At the rVV10 level, C₆H₁₂N₂S₄ (space group P1̄) (remark: doubtful) shows a directionally averaged hole effective mass (harmonic mean) of 1.895 mₑ.

At the GGA-PBEsol level, CsAs₄N₃O₆ (space group P6/mmm) ([11̄00]–[112̄0] shear strain: +3.6%) (remark: doubtful) shows a directionally averaged hole effective mass (harmonic mean) of 2.433 mₑ.